compound & symmetry & functional & ΔHf [eV atom⁻¹] \\
\hline
Pr2SeS2 & P-3m1 & HSE06 & -2.23 \\
Li3Ni7P4 & C2/m & r²SCAN & -0.59 \\